Calculated properties

SrLa3Al8 (R3m) by r2SCAN => hyperbolic window width 0.00 eV, average interband ε₂ between 800 and 2500 nm 51
YMn2GeN (Cmcm) by r2SCAN (remark: metallic, and in good metals electrons carry most of the heat) => ratio of bulk to shear moduli (K/G) 1.56, longitudinal sound velocity 5.48 km s⁻¹, shear wave velocity 3.22 km s⁻¹, average sound velocity 3.57 km s⁻¹, θ_Debye 431 K, theoretical minimum κL 1.1 W/m-K
C11H14Cl2O (P2_1, #4) by r2SCAN+rVV10 => CBM effective mass 10.00 mₑ
NaAg2MnBr6 (R3, #146) by r2SCAN+U+rVV10 => density of states at the Fermi level 0.52 per eV per atom